{"formula": "the gas-phase dissociative ionization e⁻ + TaCl4(hfac) → TaCl3(hfac) + Cl⁺ + 2 e⁻", "case": "hfac: hexafluoroacetylacetonato", "xc": "PBE0-D3(BJ)//ωB97X-D3(BJ)", "remark": "not checked against measurements", "thermochemical threshold Eth(0 K) [eV]": 16.15}
{"formula": "alpha-quartz silica", "sg": "P3221", "case": "F_i–N_O complex, overall spin moment 1 μB when the defect charge is +1, 0 μB when it is 0", "xc": "HISS", "ΔQ (+1/0) [amu^½ Å]": 1.98, "largest atomic displacement between the +1 and 0 charge states [Å]": 0.19}
{"formula": "fluorinated (-111) surface of monoclinic ZrO2 with 18.0 F atoms per nm²", "case": "ligand transfer F* + SiHCl(CH3)2 → H* + SiFCl(CH3)2, which hands H to a top Zr atom (originally bonded to 5 F and 3 O), 1.33 nm² slab cell", "xc": "r²SCAN+rVV10", "remark": "not checked against measurements; the starting site has a lower form; the surface is metastable, as it has a lower form", "reactant adsorption energy before reaction (negative means binding) [eV]": -0.63, "reaction energy from the separated reactants to the adsorbed products, before desorption [eV]": 0.15, "ΔE_rxn (separated reactants → separated products, lowest-energy surface configuration found) [eV]": 0.46}
{"formula": "reaction RuO(PhEt)* → RuO* + PhEt* on Ru(10-11)", "case": "PhEt: ethylbenzene", "xc": "harmonic transition-state theory on rev-vdW-DF2", "remark": "this method missed its lab check on barriers; an adsorbate's ring lies on the surface, and has nearly left its metal", "log10 k_fwd (s⁻¹) at 200 °C": 9.8, "log10 k_fwd (s⁻¹) at 300 °C": 10.3, "log10 k_fwd (s⁻¹) at 400 °C": 10.7}
{"formula": "CH2CH2I adsorbed on Mo(110) precovered with 1.1 PhMe per nm²", "case": "slab cell with a surface area of 1.75 nm²", "xc": "rev-vdW-DF2", "remark": "this method missed its lab check on clean surfaces; an adsorbed state may be short-lived", "formation energy referenced to gas-phase CH4, HI and H2 [eV]": 0.78}
{"formula": "GaN(0001), with three F for every four top Ga atoms", "case": "etch step *GaF + HCl(g) → *GaF-Cl + H (on 1 N), where Cl is shared with Ga (HCl splitting its H-Cl bond), at a site where one Ga atom starts bonded to F at 1.77, N at 1.95, N at 1.97, N at 1.97 Å, 1.05 nm² cell", "xc": "r²SCAN+rVV10", "remark": "other bonds change too; the polar slab has an unscreened field", "difference in zero-point vibrational energy between the product and the separated reactants [eV]": 0.16}
{"formula": "AlN(0001) with F:Al(top) = 3:4", "case": "etch step *AlF2 + *N + HF(g) + H2O(g) → *AlF2-F + *N-H + H2O(g) (HF splitting its H-F bond over AlF2 and N, with H2O as the proton's relay), A_cell = 1.00 nm²", "xc": "rev-vdW-DF2//r²SCAN+rVV10", "remark": "not checked against measurements; other bonds change too; the polar slab has an unscreened field; the product isn't quite the equation's", "reaction energy ΔEr (free reactants → free products) [eV]": 0.00, "reaction energy from separated reactants to adsorbed products [eV]": -2.37, "desorption energy of the gas-phase product [eV]": 2.37}
{"formula": "amorphous In-Zn-O with In:Zn = 1:3", "case": "O atom (bonded to 1 In and 3 Zn; 3.08 Å from the defect) at an O vacancy (charge 0; the missing O was bonded to 1 In and 3 Zn; nearest metals Zn at 1.5 Å, Zn at 1.5 Å, In at 2.1 Å, Zn at 2.5 Å and Zn at 3.0 Å)", "xc": "LAK on r²SCAN geometries", "remark": "such values missed their lab check; a learned potential made the glass; it may ionize in a larger cell", "oxygen-17 quadrupolar coupling C_Q [MHz]": 4.00}
{"formula": "aqueous reaction SiF3(CH=CH2) + HF → CH2(=CH2) + SiF4", "case": "1 M undissociated species in pure water, implicit solvent only", "xc": "ωB97M-V/C-PCM//B3LYP-D4", "remark": "checked against only a few measurements", "Gibbs free energy of reaction at 25 °C [kJ mol⁻¹]": -107.8}
{"formula": "zincblende gallium arsenide", "case": "W_Ga, charge +1, spin 1, about Td symmetry, nucleus: As with 1 W at 2.46 Å and 3 Ga at 2.49 Å, 2.46 Å from the atom with the most spin, mean of 4 alike", "xc": "DD-PBE0 on HSE06 geometries", "remark": "the isotropic part lacks core polarization", "isotropic hyperfine coupling to arsenic-75 [MHz]": -32.3, "⁷⁵As anisotropic HFCC (A∥ − A_iso)/2 [MHz]": -4.56}
{"formula": "hydroxylated Al2O3(0001) of the α phase, with 15.3 bridging OH groups per nm²", "case": "reaction O-H* + TiI4 → O-TiI3* + HI (first ligand exchange), A_cell = 1.37 nm²", "xc": "HSE06-D3(BJ)//r²SCAN+rVV10", "remark": "r2SCAN+rVV10 missed its lab check on barriers; a higher saddle may lie on the way", "activation energy from the adsorbed state [eV]": 1.71, "TS energy relative to isolated reactants [eV]": -0.59, "Ea,rev from an intermediate [eV]": 1.56, "effective activation barrier E_eff (maximum height of any state above any preceding state, desorption included) [eV]": 1.71}
{"formula": "zincblende gallium antimonide", "sg": "F-43m", "case": "H_i–V_Sb complex, charge +2, C3v symmetry, local vibrational mode: the highest of 2, mainly a stretch of Ga-H", "xc": "r²SCAN", "H→D isotope shift of the defect's harmonic vibrational frequency [cm^-1]": -500.8, "ratio of harmonic wavenumbers before and after replacing the H atom in the defect with deuterium": 1.404}
{"formula": "SiC", "sg": "P63mc", "case": "Sc on Si's site at the Si core of the Frank partial of vacancy type, 4H polytype, Burgers vector 1/4[0001], line along ⟨11-20⟩, fault plane (0001), lowest core structure found, one defect per 12.3 Å of line", "xc": "dielectric-dependent r²SCAN hybrid on r²SCAN geometries", "remark": "the same calculation in r2SCAN missed its lab check in Si; the clean core has a lower form, which was corrected for", "binding energy to the dislocation (positive = attractive) for a mid-gap Fermi level, charge state 0 at the core and -1 in the bulk [eV]": 2.37}
{"formula": "additional O atom in a-W36Si14N50", "case": "in one cell, at the most stable site, with nearby atoms Si 1.67, W 2.20, W 2.51, W 2.58 Å away", "xc": "r²SCAN", "remark": "a learned potential made the glass", "O net atomic charge (Bader partitioning) [e]": -1.47, "approximate partial volume of O [Å3]": 1.0, "maximum host-atom displacement (Si atom) [Å]": 1.13}
{"formula": "hexagonal hafnium diboride", "sg": "P6/mmm", "case": "magnesium diffusing by the vacancy mechanism, Hf-site substitutional–vacancy pair, vacancy also on the Hf site", "xc": "RPBE on r²SCAN geometries", "remark": "not checked against measurements; activation energies built on it missed their lab check", "Em in the (001) plane [eV]": 5.53, "upper bound on the migration barrier for three-dimensional diffusion [eV]": 8.55, "highest saddle-point energy for solute jumps, relative to the most stable solute–vacancy pair [eV]": 2.30}
{"formula": "cubic tantalum", "sg": "Im-3m", "case": "hydrogen interstitial at a 71° mixed dislocation with Burgers vector b = 1/2⟨111⟩, slip vector 1/2⟨111⟩ on (110), line sense along ⟨111⟩, one defect per 8.5 Å of dislocation length", "xc": "r²SCAN on PBEsol geometries", "remark": "this method missed its lab check", "binding energy to the dislocation (positive = attractive) [eV]": 0.17}
{"formula": "hexagonal palladium silicide", "sg": "P-62m", "case": "Nb_Si, lowest-energy inequivalent site, rich limits bounded by the elemental phases or spontaneous vacancy formation, competing compounds not considered", "xc": "optB86b-vdW on r²SCAN geometries", "remark": "not checked against measurements", "heat of solution of bulk niobium at the Pd-rich limit [eV]": -0.04, "heat of solution of bulk niobium at the Si-rich limit [eV]": 1.98}
{"formula": "sixfold-coordinated site on ScF3(100)", "case": "reaction Sc* + F* + H(Me2amd)(g) → Sc(Me2amd)* + HF(g) (Me2amd = N,N'-dimethylacetamidinate) at a top Sc atom (originally bonded to 6 F), 1.62 nm² slab cell", "xc": "HSE06-D3(BJ)//r²SCAN+rVV10", "remark": "not checked against measurements", "energy of reaction for ligand uptake [eV]": -0.24}
{"formula": "the reaction MoBr4* → MoBr3* + Br* on Si-terminated Mo3Si(110) precovered with 8.9 Si per nm²", "case": "1.35 nm² cell", "xc": "optB88-vdW//rev-vdW-DF2", "remark": "the same calculation in rev-vdW-DF2 missed its lab check on clean surfaces' barriers; the saddle has no imaginary mode on a rigid slab", "ETS relative to the gas-phase reactant [eV]": -2.40}
{"formula": "bare amorphous InGaZnO4 substrate", "case": "N atom (in C4H12HfN2; bonded to 2 C and Hf, and to Zn of the surface) of the adsorbed product of the step Hf(NMe2)3* → Hf(NMe2)2* + NMe2* (earlier: Hf(NMe2)4 dissociates at its bond to NMe2), adsorption density 0.86 nm⁻²", "xc": "PBEsol ΔSCF on r²SCAN+rVV10 geometries", "remark": "not checked against measurements; one small patch, and a learned potential made the glass; the product may have lower forms", "N 1s XPS peak shift in binding energy, with N bonded to 2 C and one Hf in vapor-phase Hf(NMe2)4 set to zero [eV]": 1.05}
{"formula": "AlH2(acac)* → AlH2* + acac* step on the Al-terminated (10-11) facet of Ni2Al3", "case": "acac: acetylacetonate", "xc": "optB88-vdW//rev-vdW-DF2", "remark": "the same calculation in rev-vdW-DF2 missed its lab check; a bond is so stretched that an adsorbate may be little more than its pieces; the saddle has no imaginary mode on a rigid slab; the barrier may be far too high, as the path may not begin at the reactant's lowest pose", "energy barrier for the surface reaction from the adsorbed initial state [eV]": 0.83}
{"formula": "trigonal divanadium nitride", "sg": "P-31m", "case": "Sn_N, most stable of the symmetry-inequivalent sites", "xc": "r²SCAN", "remark": "not checked against measurements", "Sn impurity formation energy, referenced to bulk Sn and N2 [eV]": 9.21}
{"formula": "diamond cubic Si", "sg": "Fd-3m", "case": "Se on Si's site next to interstitial Ni, net spin 1 μB at charge +1 and 0 μB at charge 0", "xc": "HSE06 + one-dimensional multiphonon theory", "remark": "other routes probably dominate; such values missed their lab check badly, and real capture can be far faster", "electron capture cross section by direct multiphonon emission at 300 K for the defect in charge state +1 [cm²]": 2e-22, "electron capture cross section by direct multiphonon emission at 150 K for the defect in charge state +1 [cm²]": 1.1e-23, "electron capture cross section by direct multiphonon emission at 450 K for the defect in charge state +1 [cm²]": 1.5e-21, "electron trapping coefficient at 300 K via direct multiphonon emission, trap charge state +1 prior to capture [cm³/s]": 4.1e-15, "Ea of the electron capture cross section around 300 K, defect initially in charge state +1 [eV]": 0.13}
{"formula": "Ge4SeS3", "sg": "P-1", "case": "Rh on Ge's site, an ordered alloy, on the 2i site with 2 S + 1 Se neighbours at a mean 2.48 Å", "xc": "r²SCAN+rVV10 with HSE06 band edges", "remark": "a lower state may be missing", "q_max (stable charge states) [e]": 1, "minimum stable charge state [e]": -3}